Calculations on a Ga atom (bonded to 4 O at 1.81 to 1.96 Å) in amorphous multicomponent oxide with In, Ga and Zn cations in a mole ratio of 2:2:1 (quenched, defect-free, sample ID 2) with LAK on r²SCAN geometries (remark: such values missed their lab check; a learned potential made the glass) yield a quadrupole coupling C_Q of ⁷¹Ga of 23.0 MHz.

With r²SCAN, we obtain for an O atom (neighbours Ga at 1.94 Å (which has 5 O), Ga at 1.97 Å (4 O), Zn at 2.09 Å (3 O), In at 2.20 Å (5 O); 2.48 Å from the defect) at an O vacancy (charge +1; the missing O was bonded to 1 Ga and 3 Zn; nearest metals Zn at 1.8 Å, Zn at 1.8 Å, Zn at 2.1 Å, Ga at 2.7 Å and In at 3.5 Å) in amorphous multicomponent oxide with In, Ga and Zn cations in a mole ratio of 1:2:1 (remark: not checked against measurements; a learned potential made the glass; it may ionize in a larger cell; this form is never the stable one in HSE06) an isotropic ¹⁷O hyperfine coupling of -42.0 MHz, a principal ¹⁷O hyperfine value (smallest in size) of -36.7 MHz, a principal ¹⁷O hyperfine value (middle in size) of -36.9 MHz and a principal ¹⁷O hyperfine value (largest in size) of -52.5 MHz.